With DFT-HSE06, we obtain for germanium replacing gallium at the TiN(111)-on-GaN(101̄0) interface (3.03 × 10¹⁴ atoms per square centimeter) (remark: a nearly equal site gives another shift; a lone dopant may differ; an idealized interface; the same calculation in r2SCAN failed its lab check on Si and Ge) an energy relative to the main interface site (in place of Ga, in the interior of GaN) of 1.91 eV, an energy relative to the main interface site (in place of Ga, in the third atomic layer of GaN) of 0.84 eV, an energy relative to the main interface site (in place of Ga, in the second atomic layer of GaN) of 0.00 eV and an energy relative to the main interface site (in place of Ti, in the first atomic layer of TiN) of 0.06 eV. With DFT-r2SCAN, we obtain for Pt in place of Ti at the interface of C49-TiSi2(010) on Si0.5Ge0.5(001) (1.62×10¹⁴ per cm²) (remark: another sort of site lies lower; an idealized interface; this method failed its lab check) an energy relative to the main interface site (in place of Si, in the interior of Si0.5Ge0.5) of 1.53 eV, an energy relative to the main interface site (in place of Ge, in the interior of Si0.5Ge0.5) of 1.48 eV, an energy relative to the main interface site (in place of Si, in the first atomic layer of Si0.5Ge0.5) of -0.38 eV, an energy relative to the main interface site (in place of Ge, in the first atomic layer of Si0.5Ge0.5) of -0.45 eV, an energy relative to the main interface site (in place of Ti, in the second atomic layer of C49-TiSi2) of 0.00 eV and an energy relative to the main interface site (in place of Ti, in the interior of C49-TiSi2) of 2.37 eV. With DFT-r2SCAN, we obtain for interstitial Cu at the In₀.₅Al₀.₅As/In₀.₅Ga₀.₅As(001) interface (1.44 × 10¹⁴ atoms per square centimeter) an energy relative to the main interface site (as an interstitial, in the interior of In0.5Ga0.5As) of -0.06 eV, an energy relative to the main interface site (as an interstitial, in the interface) of 0.00 eV and an energy relative to the main interface site (as an interstitial, in the interior of In0.5Al0.5As) of 0.02 eV. Calculations on Ni in place of Co at the interface of CoSi2(001) on Si(001), sevenfold (1.69×10¹⁴ per cm²) with DFT-HSE06 (remark: the contact is strongly strained; an idealized interface; the same calculation in r2SCAN failed its lab check) yield an energy relative to the main interface site (in place of Co, in the first atomic layer of CoSi2) of 0.00 eV, an energy relative to the main interface site (in place of Co, in the third atomic layer of CoSi2) of 0.20 eV and an energy relative to the main interface site (in place of Co, in the interior of CoSi2) of 0.26 eV. With DFT-r2SCAN, we obtain for antimony replacing silicon at the interface of TiC(111) with 4H-SiC(0001̄) (3.05 × 10¹⁴ atoms per square centimeter) (remark: a nearly equal site gives another shift; an idealized interface; this method failed its lab check on Si and Ge) an energy relative to the main interface site (in place of Si, in the interior of 4H-SiC) of 0.20 eV, an energy relative to the main interface site (in place of Si, in the sixth atomic layer of 4H-SiC) of 0.12 eV, an energy relative to the main interface site (in place of Si, in the fourth atomic layer of 4H-SiC) of 0.00 eV and an energy relative to the main interface site (in place of Si, in the second atomic layer of 4H-SiC) of 0.01 eV. Calculations on NiSi(001)/Si(001) interface with Ge substituted for Si (1.12 × 10¹⁴ atoms per square centimeter) with DFT-HSE06 (remark: the contact is strongly strained; an idealized interface; the same calculation in r2SCAN failed its lab check) yield an energy relative to the main interface site (in place of Si, in the interior of Si) of 0.08 eV, an energy relative to the main interface site (in place of Si, in the third atomic layer of Si) of 0.03 eV, an energy relative to the main interface site (in place of Si, in the second atomic layer of Si) of 0.02 eV, an energy relative to the main interface site (in place of Si, in the first atomic layer of Si) of 0.00 eV and an energy relative to the main interface site (in place of Si, in the interior of NiSi) of 0.46 eV. With DFT-HSE06, we obtain for interfacial tin impurity on germanium lattice sites, TiGe₂(010) on Ge(001) (1.24 × 10¹⁴ atoms per square centimeter) (remark: the contact is strongly strained; an idealized interface; the same calculation in r2SCAN failed its lab check) an energy relative to the main interface site (in place of Ge, in the interior of Ge) of 0.32 eV, an energy relative to the main interface site (in place of Ge, in the third atomic layer of Ge) of 0.11 eV, an energy relative to the main interface site (in place of Ge, in the second atomic layer of Ge) of 0.00 eV, an energy relative to the main interface site (in place of Ge, in the first atomic layer of Ge) of 0.00 eV and an energy relative to the main interface site (in place of Ge, in the interior of TiGe2) of 0.35 eV. Calculations on Te_N at the Pt(311)/GaN(101̄0) interface (2.02 × 10¹⁴ atoms per square centimeter) with DFT-HSE06 (remark: a lone dopant may differ; an idealized interface; the same calculation in r2SCAN failed its lab check on Si and Ge) yield an energy relative to the main interface site (in place of N, in the interior of GaN) of 5.70 eV, an energy relative to the main interface site (in place of N, in the third atomic layer of GaN) of 3.06 eV and an energy relative to the main interface site (in place of N, in the interface) of 0.00 eV. Calculations on interfacial phosphorus impurity on silicon lattice sites, TiSi(111) on Si(001) (1.12 × 10¹⁴ atoms per square centimeter) with DFT-r2SCAN (remark: an idealized interface; this method failed its lab check) yield an energy relative to the main interface site (in place of Si, in the interior of Si) of 1.21 eV, an energy relative to the main interface site (in place of Si, in the seventh atomic layer of Si) of 1.08 eV, an energy relative to the main interface site (in place of Si, in the third atomic layer of Si) of 0.51 eV, an energy relative to the main interface site (in place of Si, in the first atomic layer of Si) of 0.50 eV, an energy relative to the main interface site (in place of Si, in the first atomic layer of TiSi) of 0.17 eV and an energy relative to the main interface site (in place of Si, in the second atomic layer of TiSi) of 0.00 eV. With DFT-HSE06, we obtain for Sn in place of Ge or Si at the interface of Si0.75Ge0.25 on Si(001) (1.69×10¹⁴ per cm²) (remark: the alloy is an ordered stand-in) an energy relative to the main interface site (in place of Si, in the interior of Si) of 0.02 eV, an energy relative to the main interface site (in place of Si, in the third atomic layer of Si) of 0.00 eV, an energy relative to the main interface site (in place of Si, in the second atomic layer of Si) of 0.00 eV and an energy relative to the main interface site (in place of Si, in the interior of Si0.75Ge0.25) of 0.00 eV. Calculations on La in place of Si at the interface of SiO2 on Si(001), model with a dimer (1.69×10¹⁴ per cm²) with DFT-r2SCAN (remark: energies inside the insulator are largely the cost of charging the slab; a lone dopant may differ; an idealized interface; this method failed its lab check) yield an energy relative to the main interface site (in place of Si, in the interior of Si) of 2.53 eV, an energy relative to the main interface site (in place of Si, in the sixth atomic layer of Si) of 2.53 eV, an energy relative to the main interface site (in place of Si, in the third atomic layer of Si) of 2.52 eV, an energy relative to the main interface site (in place of Si, in the interface) of 1.10 eV, an energy relative to the main interface site (in place of Si, in the first atomic layer of Si) of 0.00 eV and an energy relative to the main interface site (as an interstitial, in the interior of SiO2) of 2.60 eV. Calculations on P substituting for Ge at the Al(001)/Ge(001) interface (1.55 × 10¹⁴ atoms per square centimeter) with DFT-r2SCAN (remark: an idealized interface; this method failed its lab check) yield an energy relative to the main interface site (in place of Al, in the interior of Al) of 0.81 eV. With DFT-HSE06, we obtain for Si substituting for Al or Ga at the Al₀.₂₅Ga₀.₇₅N/GaN(0001) interface (2.85 × 10¹⁴ atoms per square centimeter) an energy relative to the main interface site (in place of Ga, in the interior of GaN) of -0.04 eV, an energy relative to the main interface site (in place of Ga, in the third atomic layer of GaN) of 0.00 eV, an energy relative to the main interface site (in place of Al, in the second atomic layer of Al0.25Ga0.75N) of 0.01 eV and an energy relative to the main interface site (in place of Al, in the interior of Al0.25Ga0.75N) of -0.01 eV. With DFT-HSE06, we obtain for Cu in an interfacial interstitial site of the Ge-on-Si₀.₂₅Ge₀.₇₅(001) heterostructure (1.59 × 10¹⁴ atoms per square centimeter) (remark: another sort of site lies lower; the alloy is an ordered stand-in) an energy relative to the main interface site (as an interstitial, in the interior of Si0.25Ge0.75) of -0.01 eV, an energy relative to the main interface site (as an interstitial, in the interface) of 0.00 eV, an energy relative to the main interface site (in place of Ge, in the second atomic layer of Ge) of -0.02 eV and an energy relative to the main interface site (as an interstitial, in the interior of Ge) of 0.10 eV. With DFT-HSE06, we obtain for NiSi₂(110)/Si(110) interface with Sn substituted for Si (1.59 × 10¹⁴ atoms per square centimeter) (remark: an idealized interface; the same calculation in r2SCAN failed its lab check) an energy relative to the main interface site (in place of Si, in the interior of Si) of 0.21 eV, an energy relative to the main interface site (in place of Si, in the third atomic layer of Si) of 0.19 eV, an energy relative to the main interface site (in place of Si, in the first atomic layer of Si) of 0.00 eV, an energy relative to the main interface site (in place of Si, in the first atomic layer of NiSi2) of 0.07 eV and an energy relative to the main interface site (in place of Si, in the interior of NiSi2) of 0.74 eV. Calculations on interfacial Se occupying an Ge-or-Si site in the C49-TiSi₂(010)/Si₀.₅Ge₀.₅(001) contact (1.62 × 10¹⁴ atoms per square centimeter) with DFT-HSE06 (remark: a lone dopant may differ; an idealized interface; the same calculation in r2SCAN failed its lab check) yield an energy relative to the main interface site (in place of Ge, in the interior of Si0.5Ge0.5) of 2.96 eV, an energy relative to the main interface site (in place of Si, in the third atomic layer of Si0.5Ge0.5) of 1.75 eV, an energy relative to the main interface site (in place of Si, in the first atomic layer of C49-TiSi2) of 0.00 eV and an energy relative to the main interface site (in place of Si, in the interior of C49-TiSi2) of 2.62 eV. Calculations on interstitial Cl at the Al₀.₂₅Ga₀.₇₅As/GaAs(001) interface (1.56 × 10¹⁴ atoms per square centimeter) with DFT-HSE06 yield an energy relative to the main interface site (as an interstitial, in the interior of GaAs) of 0.26 eV, an energy relative to the main interface site (as an interstitial, in the interface) of 0.00 eV and an energy relative to the main interface site (as an interstitial, in the interior of Al0.25Ga0.75As) of 0.04 eV. With DFT-HSE06, we obtain for B in place of Si at the interface of NiSi2(111) on Si(111), type A (1.95×10¹⁴ per cm²) (remark: a lone dopant may differ; an idealized interface; the same calculation in r2SCAN failed its lab check) an energy relative to the main interface site (in place of Si, in the interior of Si) of 0.37 eV, an energy relative to the main interface site (in place of Si, in the third atomic layer of Si) of 0.19 eV, an energy relative to the main interface site (in place of Si, in the second atomic layer of Si) of 0.00 eV, an energy relative to the main interface site (in place of Si, in the first atomic layer of Si) of -0.01 eV and an energy relative to the main interface site (in place of Si, in the interior of NiSi2) of 0.59 eV. Calculations on In in place of Si at the interface of NiSi2(111) on Si(111), type A (1.95×10¹⁴ per cm²) with DFT-HSE06 (remark: an idealized interface; the same calculation in r2SCAN failed its lab check) yield an energy relative to the main interface site (in place of Si, in the interior of Si) of 0.98 eV, an energy relative to the main interface site (in place of Si, in the third atomic layer of Si) of 0.91 eV, an energy relative to the main interface site (in place of Si, in the first atomic layer of NiSi2) of 0.00 eV and an energy relative to the main interface site (in place of Si, in the interior of NiSi2) of -0.04 eV. With DFT-r2SCAN, we obtain for In substituting for Si at the Al(001)/Si(001) interface (1.69 × 10¹⁴ atoms per square centimeter) (remark: another sort of site lies lower; the contact is strongly strained; a lone dopant may differ; an idealized interface; this method failed its lab check) an energy relative to the main interface site (in place of Si, in the interior of Si) of 0.99 eV, an energy relative to the main interface site (in place of Si, in the sixth atomic layer of Si) of 0.98 eV, an energy relative to the main interface site (in place of Si, in the third atomic layer of Si) of 0.70 eV, an energy relative to the main interface site (in place of Si, in the second atomic layer of Si) of 0.59 eV, an energy relative to the main interface site (in place of Si, in the first atomic layer of Si) of 0.00 eV and an energy relative to the main interface site (in place of Al, in the first atomic layer of Al) of -0.37 eV. With DFT-r2SCAN, we obtain for substitutional Zn on Ge or Si sites at the Si₀.₅Ge₀.₅/Si(111) interface (1.95 × 10¹⁴ atoms per square centimeter) (remark: the alloy is an ordered stand-in) an energy relative to the main interface site (in place of Ge, in the second atomic layer of Si0.5Ge0.5) of 0.06 eV, an energy relative to the main interface site (in place of Si, in the second atomic layer of Si0.5Ge0.5) of 0.00 eV, an energy relative to the main interface site (in place of Ge, in the interior of Si0.5Ge0.5) of 0.01 eV and an energy relative to the main interface site (in place of Si, in the interior of Si0.5Ge0.5) of -0.05 eV. Calculations on Bi_As at the Al₀.₂₅Ga₀.₇₅As/GaAs(001) interface (1.56 × 10¹⁴ atoms per square centimeter) with DFT-r2SCAN yield an energy relative to the main interface site (in place of As, in the interior of GaAs) of 0.00 eV, an energy relative to the main interface site (in place of As, in the eighth atomic layer of GaAs) of 0.00 eV, an energy relative to the main interface site (in place of As, in the fourth atomic layer of GaAs) of 0.00 eV, an energy relative to the main interface site (in place of As, in the second atomic layer of GaAs) of 0.00 eV, an energy relative to the main interface site (in place of As, in the first atomic layer of Al0.25Ga0.75As) of 0.09 eV and an energy relative to the main interface site (in place of As, in the interior of Al0.25Ga0.75As) of 0.10 eV. Calculations on Pt in place of Ni at the interface of NiSi(100) on Si(111) (1.3×10¹⁴ per cm²) with DFT-r2SCAN (remark: the contact is strongly strained; an idealized interface; this method failed its lab check) yield an energy relative to the main interface site (in place of Si, in the interior of Si) of 2.42 eV, an energy relative to the main interface site (in place of Ni, in the first atomic layer of NiSi) of 0.00 eV, an energy relative to the main interface site (in place of Ni, in the fourth atomic layer of NiSi) of 0.39 eV and an energy relative to the main interface site (in place of Ni, in the interior of NiSi) of 0.67 eV. Calculations on interfacial tellurium impurity on germanium lattice sites, NiGe(101) on Ge(111) (1.79 × 10¹⁴ atoms per square centimeter) with DFT-HSE06 (remark: an idealized interface; the same calculation in r2SCAN failed its lab check) yield an energy relative to the main interface site (in place of Ge, in the interior of Ge) of 2.69 eV, an energy relative to the main interface site (in place of Ge, in the third atomic layer of Ge) of 1.73 eV, an energy relative to the main interface site (in place of Ge, in the first atomic layer of NiGe) of 0.00 eV and an energy relative to the main interface site (in place of Ge, in the interior of NiGe) of 1.23 eV.